With the Wannier-Mott model (on r2SCAN's masses and permittivity), we obtain for Li2ZnSnSe4 (Pc) a radius of the exciton by the Wannier-Mott model of 14.0 Å and a binding energy of the exciton by the Wannier-Mott model of 0.095 eV. Calculations on chalcopyrite AlGaAs₂ with the Wannier-Mott model (on r2SCAN's masses and permittivity) yield a radius of the exciton by the Wannier-Mott model of 79.8 Å and a binding energy of the exciton by the Wannier-Mott model of 0.009 eV.